Simulation summary

crystal  symmetry  case  method  result
orthorhombic RuB2  -  -2.4% uniaxial strain along [100]  revPBE  DOS near E_F (about ±0.2 eV) 0.194 states/eV per atom
TaNbN  P4/nmm  +1.6% uniaxial strain along [110], other dimensions held  DFT-PBEsol  DOS near E_F (about ±0.2 eV) 0.538 states/eV per atom; E_strained − E_unstrained 4.593 meV/atom; uniaxial stress σ (positive in tension) 7.201 GPa
LiCdH2  P4/mmm  at 5 GPa  DFT (LDA)  DOS near E_F (about ±0.2 eV) 0.152 states/eV per atom; mean magnitude of the group velocity on the Fermi surface 10.04 10⁵ m/s
Au4Li  R-3m  -1.5% biaxial strain in the (0001) plane  DFT-r2SCAN  DOS near E_F (about ±0.2 eV) 0.258 states/eV per atom
FeMnB2  Amm2  -  PW91  DOS near E_F (about ±0.2 eV) 0.540 states/eV per atom; mean magnitude of the group velocity on the Fermi surface 2.988 10⁵ m/s; spin polarization near the Fermi level -28.55 %; maximum spin magnetic moment on a single atom 1.790 Bohr magnetons
Ag6AlBi  Pmm2  -0.75% uniaxial strain along [010]  DFT-PBE  DOS near E_F (about ±0.2 eV) 0.289 states/eV per atom
Cu2AuIn  F-43m  -  DFT-PBEsol  DOS near E_F (about ±0.2 eV) 0.268 states/eV per atom; mean magnitude of the group velocity on the Fermi surface 12.70 10⁵ m/s
Sn2SbAuSe5  P3m1  -  DFT-r2SCAN  DOS near E_F (about ±0.2 eV) 0.420 states/eV per atom